DFT results

Crystal & Case & Functional & Remark & Change in ideal tensile strength (ITS) with respect to the undoped grain boundary [%] \\
\hline
Si substituting for Mo at the Σ5 (310)[001] symmetric tilt grain boundary in bcc Mo & one Si atom per 0.31 nm² of boundary, pulled along its normal at 0 K with the lateral lattice held, 52-site bicrystal 5.2 Å across at its narrowest with boundaries 13 Å apart & RPBE & not checked against measurements; too small to tell from the scatter between runs & -3.5 \\